{"compound": "the reaction MoO2Cl* → MoO2* + Cl* on Mo(111)", "method": "optB88-vdW//rev-vdW-DF2", "remark": "the same calculation in rev-vdW-DF2 missed its lab check", "E_TS − E_IS, with the adsorbed reactant as initial state [eV]": 0.22}
{"compound": "dissociation of adsorbed cyclo[C(CH3)CH2CH2CH2CH] into cyclo[C(CH3)CH2CH2CHCH]* and H* on Ru(0001)", "method": "optB88-vdW//rev-vdW-DF2", "remark": "the same calculation in rev-vdW-DF2 missed its lab check", "E_TS − E_IS, with the adsorbed reactant as initial state [eV]": 0.31, "E_TS relative to the gas-phase reactant [eV]": -1.08}
{"compound": "CCHCHCCHC* → CHCCHCHC* + C* on I-precovered Rh(111) (3.0 I/nm²)", "system": "cell cross-section 1.01 nm^2", "method": "RPBE//rev-vdW-DF2", "E_TS − E_IS, with the adsorbed reactant as initial state [eV]": 1.41, "E_TS − E(separately adsorbed products) [eV]": 1.34, "TS energy shift, covered minus clean surface, gas-referenced [eV]": 0.69}
{"compound": "SiCl2F2* dissociation into SiCl2F* and F* on the Si-terminated C49-TiSi2(021) surface (a < c < b)", "method": "RPBE//rev-vdW-DF2", "remark": "the reactant is unbound in this method, so this means little", "E_TS − E_IS, with the adsorbed reactant as initial state [eV]": 1.15}
{"compound": "loss of one H atom from adsorbed CH3CH2OH to the Ir(111) surface, leaving CH2CH2OH* and H*", "method": "rev-vdW-DF2", "remark": "this method missed its lab check", "E_TS − E_IS, with the adsorbed reactant as initial state [eV]": 0.63, "E_TS relative to the gas-phase reactant [eV]": -0.16}
{"compound": "reaction Cu(Me-amd)* → Cu* + Me-amd* on Cu(111)", "system": "Me-amd: N,N'-dimethylacetamidinate", "method": "RPBE//rev-vdW-DF2", "remark": "the saddle has no imaginary mode on a rigid slab", "E_TS − E_IS, with the adsorbed reactant as initial state [eV]": 0.13, "E_TS relative to the gas-phase reactant [eV]": -1.34}
{"compound": "Al(CH3)Cl2(ads) → Al(CH3)Cl(ads) + Cl(ads) on Al-terminated θ-phase CuAl2(001)", "method": "rev-vdW-DF2", "remark": "this method missed its lab check", "E_TS − E_IS, with the adsorbed reactant as initial state [eV]": 0.30, "E_TS relative to the gas-phase reactant [eV]": -1.34}
{"compound": "HCO* → CH* + O* on the Mo/N-terminated β-Mo2N(001) surface", "method": "r2SCAN+rVV10//rev-vdW-DF2", "remark": "the same calculation in rev-vdW-DF2 missed its lab check", "E_TS − E_IS, with the adsorbed reactant as initial state [eV]": 1.25}
{"compound": "reaction ring-C6* → chain-C6* on Si-terminated tetragonal MoSi2(112)", "system": "chain-C6: a chain of bare carbon atoms, ring-C6: a ring of bare carbon atoms", "method": "r2SCAN+rVV10//rev-vdW-DF2", "remark": "the same calculation in rev-vdW-DF2 missed its lab check; a pose that displaces a surface atom is lower; the surface itself rearranges", "E_TS − E_IS, with the adsorbed reactant as initial state [eV]": 1.00}
{"compound": "the reaction CH3N* → CH2N* + H* on Al/Co-terminated CoAl(110)", "method": "RPBE//rev-vdW-DF2", "E_TS − E_IS, with the adsorbed reactant as initial state [eV]": 0.51}